Calculated properties

clean (0001) surface of ruthenium in comparison with amorphous SiO<sub>2</sub> bearing 4.1 OH per square nanometer, initial uptake of tricarbonyl(trimethylenemethane)ruthenium after the inhibitor trimethoxy(propyl)silane (100 Pa; a full layer wherever it stays), precursor partial pressure 10 Pa; transition-state theory on r²SCAN+rVV10 (no better than guessing on published processes) (remark: this method missed its lab check on sticking probabilities; first steps on ideal surfaces, not a film's selectivity; one patch of a glass that a learned potential made; the reference surface relaxed to a lower form; the slab has a lower form; this approach missed its lab check on selectivity; uptake on Ru(0001) may be too high); log10 of the uptake rate on Ru(0001) over that on SiO2 (150 °C) 1.2